Computed values

Calculations on a manganese-for-titanium substitution (Mn_{Ti}) in Ti2CN in I4_1/amd, #141 (an ordered alloy) with optB86b-vdW on r2SCAN geometries yield a magnetic moment on the Mn atom of 1.97 μB.
With optB86b-vdW on r2SCAN geometries, we obtain for Mn migration by the vacancy mechanism in Mo3Al in Pm-3n (on Mo's site, paired with a vacancy of Mo) a magnetic moment of Mn at the transition state of 1.70 μB.
With r2SCAN (VASP), we obtain for Mn_In at the (111) intrinsic stacking fault in indium(III) phosphide in F-43m, #216 (charge -1) a μ(Mn) at the nearest site to the fault plane of 4.24 μB and a μ(Mn) far from the fault of 4.23 μB.